crystal  symmetry  system  theory  remark  highest phonon wavenumber at q = 0 (without LO–TO splitting) [cm^-1]
Ge1 Hg1 S1  #156  +2.4% biaxial strain in the (0001) plane, other dimensions held  DFT (LDA)  doubtful: it relaxed to a cell whose proportions differ from the given one's by over 8%; without LO-TO splitting  342
Ge1 Pb1 Te4  #97  +0.5% biaxial strain in the (001) plane  DFT-PBEsol  without LO-TO splitting  164